Calculated properties

r2SCAN+SOC run on orthorhombic Fe-Pt-Pd compound Fe4Pt3Pd (space group Pmmm) finished: electronic DOS in a window of about ±0.2 eV centered on the Fermi energy = 0.622 states/eV per atom, largest local spin magnetic moment μ_spin = 3.243 μB, max. abs. orbital moment on a single atom = 0.074 μB
optPBE-vdW run on tetragonal Cr-Re compound Cr3Re4 (space group I4/mmm), using the Cr3Mn4 cell parameters finished: electronic DOS in a window of about ±0.2 eV centered on the Fermi energy = 0.863 states/eV per atom